Calculated properties

compound; system; theory; remark; Ir 4f7/2 XPS peak position on a Fermi-referenced binding-energy scale calibrated with one measured line [eV]; ΔEB(Ir 4f7/2) relative to the substrate line [eV]
Ir(111) (clean surface); "surface Ir atom (bonded to 9 Ir, and to Si of the adsorbate; 0.1 Å above the adsorbate-free surface's top heavy atom; one of 2 alike) beside reacted SiH2I2 (split into SiH (on Ir), H (on Ir) and 2 × I (on Ir)), adsorbed at an areal density of 0.98/nm²"; PBEsol ΔSCF on r2SCAN+rVV10 geometries; "its lab check passed, but had no case like this; other products may be lower"; 60.38; -0.42